First-principles data

crystal, case, method, "defect's donor level, below the conduction-band bottom [eV]", "defect's acceptor level, above the valence-band top [eV]", "defect's deepest level, from the nearer band edge [eV]"
n = 3 Ruddlesden–Popper Sr4Ti3O10, Rh substituting for Ti, "r2SCAN, against HSE06's band edges", 2.06, 1.56, 1.56